DFT results

| compound | space group | case | method | shortest La–La distance [angstrom] |
|---|---|---|---|---|
| La-Mo-Ir compound LaMo11Ir4 | P1, #1 | middle pair | r2SCAN | 2.886 |
| Sr-La-Pd-In compound Sr9LaPd4In2 | P1, #1 | middle pair | r2SCAN | 4.378 |